Computed values

Crystal, Case, Method, Remark, Energy of reaction per attached molecule starting from the unfunctionalised substrate and the gas (negative if downhill) [eV]
bare Cu(111), "ordered monolayer of the carboxylic acid C7HF5O2 (R-COOH → RCOO* + ½ H2, R = pentafluorophenyl), 3.04 molecules per nm², 1 per cell", optB88-vdW on rev-vdW-DF2 geometries, not checked against measurements, -1.23